DFT results

formula & functional & ΔE of the hop [eV] \\
\hline
Si hopping along O-Si⁴⁺-O at a Si(001)/SiO2 interface, model B (around 1: Si-O-Si 123° and 150°) at -3.0% strain & HSE06 (VASP, on relaxed structures, arrangements: 3) & -0.840 \\
H hopping along P(for O)-Si⁴⁺-O in amorphous SiO2, model E (around 40: Si-O-Si 123° and 119°) & HSE06 (VASP, on relaxed structures, arrangements: 3) & 1.87 \\